Calculated properties

## ordered InGa0.5Al0.5Se3 (Cm, no. 8)
DFT (PBEsol) results
average first-shell bond length around the Se site: 2.813 Å